Computed values

crystal; symmetry; system; method; remark; result
cubic Cs₂KVBr₆; Fm3̄m; -; LDA; doubtful: it includes the strain energy of another functional's geometry; formation energy -1.68 eV/atom
tetragonal Sr₂IrPt₃Al₄; P4̄m2; -; PET-OMAD-S (machine-learned potential); -; formation energy -0.89 eV/atom
trigonal In₂Al₄As₅Bi; P3m1; -2.25% equibiaxial strain in (0001); AM05; -; "energy relative to the unstrained structure 11.04 meV/atom; mean biaxial stress (tension positive) -3.066 GPa"
trigonal CdHgSTe; P3m1; -; r2SCAN; without LO-TO splitting; top zone-centre optical mode 235 cm-1